DFT results

- a shorted capacitor of tetragonal (P4mm) BaTiO3 (001) between Ru-ended RuAl(001) electrodes, 16 cation planes thick, ending in TiO2 below and BaO above, CsCl-type RuAl strained to fit the film, abrupt single-domain model: RPBE on r²SCAN+rVV10 geometries (remark: not checked against measurements; the electrode is strained by up to 5.9%; carriers spilled into the film in r2SCAN+rVV10, so barriers and fields reflect a pinned band edge, not the interface) ferroelectric modulation of the two-interface mean electron barrier (P↑ minus P↓) 0.26 eV
- W/o-Hf$_{0.5}$Zr$_{0.5}$O$_2$/W stack in short circuit ((001)-oriented Pca2_1 film, (110)-oriented metal), 8 cation planes thick, ordered alloy, bcc W strained to fit the film, abrupt single-domain model, polarization counted from cubic fluorite, with 1/2 O removed and 1/2 N added for each outermost cation at its top interface: PBEsol on r²SCAN+rVV10 geometries (remark: not checked against measurements) ferroelectric modulation of the two-interface mean electron barrier (P↑ minus P↓) -0.39 eV, energy difference between the two polarisation directions (upward minus downward) 0.05 J m⁻²
- Mo/o-Hf$_{0.5}$Zr$_{0.5}$O$_2$/Mo stack in short circuit ((001)-oriented Pca2_1 film, (110)-oriented metal), 8 cation planes thick, ordered alloy, bcc Mo strained to fit the film, abrupt single-domain model, polarization counted from cubic fluorite, with La in place of all the outermost cations and 1/2 O removed for each outermost cation at its top interface: r²SCAN+rVV10 (remark: not checked against measurements) ferroelectric modulation of the two-interface mean electron barrier (P↑ minus P↓) -0.32 eV, energy difference between the two polarisation directions (upward minus downward) -0.45 J m⁻², top-electrode voltage that equalises the energies of the two polarisation states (to first order) 0.45 V
- short-circuited Ir(001)/BaTiO$_3$(001)/Ir(001) capacitor with a tetragonal P4mm film, 16 cation planes thick, ending in TiO2 below and BaO above, fcc Ir strained to fit the film, abrupt single-domain model: r²SCAN+rVV10 (remark: not checked against measurements; carriers spilled into the film in r2SCAN+rVV10, so barriers and fields reflect a pinned band edge, not the interface) ferroelectric modulation of the two-interface mean electron barrier (P↑ minus P↓) 0.86 eV, top-electrode voltage that equalises the energies of the two polarisation states (to first order) 1.03 V
- Ru/o-Hf$_{0.5}$Zr$_{0.5}$O$_2$/Ru stack in short circuit ((111)-oriented Pca2_1 film, (0001)-oriented metal), 6 cation planes thick, ordered alloy, hcp Ru strained to fit the film, abrupt single-domain model, polarization counted from cubic fluorite, with 1 O added for each outermost cation at its top interface: TASK on r²SCAN+rVV10 geometries (remark: not checked against measurements) ferroelectric modulation of the two-interface mean electron barrier (P↑ minus P↓) -0.10 eV